DFT results

r2SCAN+D3(BJ)+SOC predicts that the N5 Ti2 Zr3 (010) surface [No. 71] (thickness t = 6.7 Å) has a work function Φ of 2.26 eV.

PBEsol gives Hf2FePtSb2 [I-42d] a formation energy from the elements of -0.77 eV per atom.

PBEsol gives a (311)-oriented surface of silver (Ag) (thickness t = 4.9 Å) a surface energy per unit area of 1.17 J/m2. In experiments on Ag (Fm-3m), the mean surface energy is 1.14 J/m² (crystal-vapor).

r2SCAN gives Au2 Se4 Sn1 Sr1 [No. 23] a lowest zone-center optical phonon frequency (negative if imaginary) of 26.81 cm⁻¹.

HSE03 gives a neutral Se vacancy (site 2 of 2) in Nb2WSe2Te4 [P3m1] (36-atom cell) a DOS near E<sub>F</sub> (about ±0.4 eV) of 0.573 states/eV per atom.

LDA gives a Pb-for-Ir substitution in a sheet of F1 Ir1 S1 (1 out of 12) a net spin magnetisation per cell of 0.976 μB and a maximum spin magnetic moment on a single atom of 0.078 μB.

PBEsol+DMFT predicts that a vanadium-for-Si substitution in Cu2 S3 Si1 [No. 36] (1 out of 6) has a largest paramagnetic-state d-shell local moment at long times of 1.396 μB and a largest unscreened (instantaneous) d-shell local moment of 2.082 μB.

HISS gives the Al3 Cu2 Ni1 Zr3 (10-10) surface [No. 189] (thickness t = 22.5 Å) a DOS near E<sub>F</sub> (about ±0.2 eV) of 0.308 states/eV per atom.

M05-2X gives a neutral O vacancy (next to 1 Al, 1 In and 2 Mg) in MgInAlO4 [Cm] (28-atom cell) a calculated maximum gap around the Fermi energy of 5.513 eV and a calculated HOMO-LUMO gap of 5.513 eV.

PBEsol predicts that the Fr1 I2 K1 (11-20) surface [No. 166] (thickness t = 13.0 Å) has a calculated band gap of 3.28 eV.

SCAN gives an Au-for-In substitution in rh-indium oxide (1 out of 12) (remark: doubtful) a calculated maximum gap around the Fermi energy of 0.812 eV. Experimentally, undoped In2O3 (corundum (α), R-3c) has an optical gap of 3.7 eV.

PBEsol predicts that Co2 Ni3 [No. 139] has a lowest zone-center optical phonon frequency (negative if imaginary) of 133.8 cm⁻¹.

TASK gives Ta3MoAsP3 [Amm2] a DOS near E<sub>F</sub> (about ±0.4 eV) of 0.305 states/eV per atom.

MVS gives a neutral Ru-on-Ag antisite in TiRuAgAl [I-4m2] (36-atom cell) a DOS near E<sub>F</sub> (about ±0.4 eV) of 0.533 states/eV per atom.

r2SCAN predicts that Cd2HgS3 [Imm2] has a median of the optical transition energies of 5.405 eV.

WC gives a Ta-for-Si substitution (site 3 of 4) in C3 Hf1 Si2 [No. 156] (1 out of 16) a net spin magnetisation per cell of 0.999 μB and a maximum spin magnetic moment on a single atom of 0.103 μB.